## Co5PbGe [P4/mmm, No. 123]
HSE results
remark: doubtful: the cell isn't fully relaxed
lowest Γ-point phonon frequency excluding acoustic modes (imaginary reported as negative): -288.1 1/cm

## V5CdC2 [Immm, No. 71]
GGA-PBEsol results
lowest Γ-point phonon frequency excluding acoustic modes (imaginary reported as negative): 152.6 1/cm

## Mo2SSe3 [P3m1], +1.5% biaxial strain in the (0001) plane
PET-OMat-S+D3(BJ) (machine-learned potential) results
lowest Γ-point phonon frequency excluding acoustic modes (imaginary reported as negative): 26.07 1/cm

## Au4NiGa [Cmmm]
GGA-PBEsol results
lowest Γ-point phonon frequency excluding acoustic modes (imaginary reported as negative): 57.76 1/cm

## Cu2HfP2 [P-3m1, No. 164], ε_biax = -0.5% in the (0001) plane
GGA-PBEsol results
lowest Γ-point phonon frequency excluding acoustic modes (imaginary reported as negative): 117.1 1/cm

## HfTa2N [P4/nmm]
HSE results
lowest Γ-point phonon frequency excluding acoustic modes (imaginary reported as negative): 75.70 1/cm

## NbTa2Ge2Si4 [Fmm2, No. 42]
PET-OMAD-S (machine-learned potential) results
lowest Γ-point phonon frequency excluding acoustic modes (imaginary reported as negative): 101.4 1/cm

## PbZnS2 [P4/mmm]
MACE-MPA-0 (machine-learned potential) results
lowest Γ-point phonon frequency excluding acoustic modes (imaginary reported as negative): -145.2 1/cm

## AlB2-type HfB2 [P6/mmm], +3% uniaxial strain along [0001]
GGA-PBEsol results
lowest Γ-point phonon frequency excluding acoustic modes (imaginary reported as negative): 430.0 1/cm

## TaWCo6 [Pmm2, No. 25]
EAM (force field) results
lowest Γ-point phonon frequency excluding acoustic modes (imaginary reported as negative): 51.05 1/cm

## Mg2GaVO6 [R3, No. 146]
SevenNet-l3i5 (machine-learned potential) results
lowest Γ-point phonon frequency excluding acoustic modes (imaginary reported as negative): 128.5 1/cm

## Ti2RhAl5 [C2/m]
PET-OMat-S (machine-learned potential) results
lowest Γ-point phonon frequency excluding acoustic modes (imaginary reported as negative): 41.93 1/cm

## TaCo5 [C2/m, No. 12]
GGA-PBEsol results
lowest Γ-point phonon frequency excluding acoustic modes (imaginary reported as negative): 136.3 1/cm

## Co5Ni3 [I-4m2]
MACE-MPA-0 (machine-learned potential) results
lowest Γ-point phonon frequency excluding acoustic modes (imaginary reported as negative): 151.3 1/cm

## Cd3Hg3SSe5 [P3m1, No. 156]
Stillinger-Weber (force field) results
lowest Γ-point phonon frequency excluding acoustic modes (imaginary reported as negative): 27.37 1/cm

## Cu4NiSn [C2, No. 5]
GGA-PBEsol results
lowest Γ-point phonon frequency excluding acoustic modes (imaginary reported as negative): 93.31 1/cm

## C10H6O6 [C2/c, No. 15], at 1.5 GPa
HSE06+D3(BJ) results
lowest Γ-point phonon frequency excluding acoustic modes (imaginary reported as negative): 62.23 1/cm

## LiSc2NbO6 [R3, No. 146]
MACE-MPA-0 (machine-learned potential) results
lowest Γ-point phonon frequency excluding acoustic modes (imaginary reported as negative): 133.2 1/cm

## TaAsS [P4/nmm, No. 129]
MACE-MPA-0 (machine-learned potential) results
lowest Γ-point phonon frequency excluding acoustic modes (imaginary reported as negative): 57.11 1/cm

## Cr5Fe [Cmmm, No. 65]
MEAM (force field) results
lowest Γ-point phonon frequency excluding acoustic modes (imaginary reported as negative): 137.4 1/cm

## MgHg5S6 [C222]
GGA-PBEsol results
lowest Γ-point phonon frequency excluding acoustic modes (imaginary reported as negative): 23.52 1/cm

## Fe3Pt2Pd5 [P4/mmm, No. 123]
SevenNet-l3i5 (machine-learned potential) results
lowest Γ-point phonon frequency excluding acoustic modes (imaginary reported as negative): -82.66 1/cm

## Ti3FeCu [Fmmm, No. 69]
EAM (force field) results
lowest Γ-point phonon frequency excluding acoustic modes (imaginary reported as negative): -65.19 1/cm

## Hg2Zn2SeTe3 [P-4m2]
Stillinger-Weber (force field) results
lowest Γ-point phonon frequency excluding acoustic modes (imaginary reported as negative): 42.46 1/cm

## TaAsSe [Immm, No. 71]
PET-MAD-S 1.6 (machine-learned potential) results
lowest Γ-point phonon frequency excluding acoustic modes (imaginary reported as negative): 89.86 1/cm

## Sr4ZnCdSi4O2S12 [P-4]
GGA-PBEsol results
lowest Γ-point phonon frequency excluding acoustic modes (imaginary reported as negative): 41.55 1/cm
average high-frequency dielectric constant: 4.661
polarization-averaged long-wavelength refractive index: 2.159
birefringence (n_e − n_o): 0.074

## Bi3O4At [P4/mmm, No. 123]
PET-MAD-S 1.6 (machine-learned potential) results
lowest Γ-point phonon frequency excluding acoustic modes (imaginary reported as negative): 43.95 1/cm

## Fe3Co4Si [P4/mmm]
PET-OMat-S (machine-learned potential) results
lowest Γ-point phonon frequency excluding acoustic modes (imaginary reported as negative): 147.8 1/cm

## C16H12N2O8PtS4 [P-1]
rVV10 results
lowest Γ-point phonon frequency excluding acoustic modes (imaginary reported as negative): 54.02 1/cm

## In2Ga4Te5Se [Cm]
PET-MAD-S 1.6+D3(BJ) (machine-learned potential) results
lowest Γ-point phonon frequency excluding acoustic modes (imaginary reported as negative): 41.67 1/cm

## C6H2Cl2O4 [P2_1/c, No. 14], at 6 GPa
r²SCAN+D3(BJ) results
lowest Γ-point phonon frequency excluding acoustic modes (imaginary reported as negative): 90.03 1/cm

## TaWN2 [P-6m2, No. 187], ε_biax = -3.6% in the (0001) plane
GGA-PBEsol results
lowest Γ-point phonon frequency excluding acoustic modes (imaginary reported as negative): 141.9 1/cm